ScWN3(010) surface (space group P21/m), 3.5 Å thin film; TM; ionisation energy: 4.4 eV
HgZnSeTe(100) surface (space group Pmn21), 4.3 Å thin film; TM; ionisation energy: 5.5 eV
ZrWMoS6, nanosheet; mBEEF; ionisation energy: 6.6 eV
RbAgHgTe2(100) surface (space group C2/m), 20.6 Å thin film; mBEEF; ionisation energy: 4.2 eV
CsHSe(110) surface (space group P21/m), 10.8 Å thin film; mBEEF; ionisation energy: 4.7 eV
LaAgOSe(100) surface (space group P4/nmm), 4.1 Å thin film; HISS; ionisation energy: 5.2 eV
CrSiTe3 (space group R-3), sheet, 2 layers; LDA; ionisation energy: 5.2 eV
copper aluminum diselenide(101) surface (space group P42/m), 8.3 Å thin film; r2SCAN+D3(BJ); ionisation energy: 5.9 eV
Ge4SSe3 (space group P21/m), nanosheet, 3L; HSE; ionisation energy: 5.1 eV
InGaSTe (space group P-3m1), sheet, 1 layer; r2SCAN+D3(BJ) (remark: doubtful); ionisation energy: 5.2 eV
ScBiS3 (space group P21/m), (100) surface, 6.1 Å film; BEEF-vdW; ionisation energy: 6.2 eV
Pb3SSeTe(110) surface (space group P21/m), 7.7 Å thin film; mBEEF; ionisation energy: 5.0 eV
MgZn2N2(11-20) surface (space group P-3m1), 8.3 Å thin film; WC; ionisation energy: 4.5 eV
Ga4AlP4Sb(010) surface (space group Cm), 5.9 Å thin film; r²SCAN; ionisation energy: 5.5 eV
calcium nitride(100) surface (space group C2/m), 12.1 Å thin film; PBEsol+D3(BJ); ionisation energy: 1.6 eV
Ga5PAs2Sb2(010) surface (space group Cm), 8.2 Å thin film; LDA; ionisation energy: 5.1 eV
ScO2 (space group C2/m), (010) surface, 6.7 Å film; GGA-PBEsol; ionisation energy: 4.7 eV
In3Al2As4Sb(100) surface (space group Imm2), 8.5 Å thin film; HISS; ionisation energy: 5.5 eV
Cs2Zn2STe2 (space group C2/m), (010) surface, 11.0 Å film; HSEsol; ionisation energy: 4.9 eV
Y2Se3 (space group C2/c), (010) surface, 18.0 Å film; HSE; ionisation energy: 5.9 eV
Hf2ZrSe6, nanosheet; LDA; ionisation energy: 5.8 eV
Pb3SSe2 (space group C2/c), (010) surface, 12.8 Å film; r2SCAN+rVV10; ionisation energy: 4.7 eV
europium(II) hydride(001) surface (space group Pnma), 10.4 Å thin film; HSE; ionisation energy: 2.6 eV
MgCdZnSe3(010) surface (space group Imm2), 6.2 Å thin film; GGA-PBEsol; ionisation energy: 5.7 eV